Task: estimate the MACE-MPA-0 (machine-learned potential) result for Hf5ZrN6 (hafnium zirconium nitride) (P-6m2) (-2.4% biaxial strain in the (11-20) plane).
Answer: volume 11.4 Å³ per atom

Task: estimate the PET-MAD-S 1.6 (machine-learned potential) result for Ga3AlP3Sb (Pmm2).
Answer: elastic Debye temperature 375.4 K

Task: estimate the PBE result for a 2D form of WVS4 (tungsten vanadium sulfide) (+2.4% biaxial strain in its plane).
Answer: work function 5.99 eV

Q: What does GFN1-xTB (tight binding) give for CuPt-ordered InP0.5As0.5?
A: The lowest optical phonon at the zone centre (negative if imaginary) is 28.69 cm⁻¹.